| Compound | Space group | Theory | Lowest Γ-point phonon frequency excluding acoustic modes (imaginary reported as negative) [cm-1] |
|---|---|---|---|
| LaHfPt₂Ge₂ | P3̄m1, No. 164 | SevenNet-l3i5 (machine-learned potential) | -56.10 |